* Ge diffusion in bulk fcc Ir: r²SCAN (remark: this method missed its lab check) Ge–V pair migration energy (Ir sites) 2.17 eV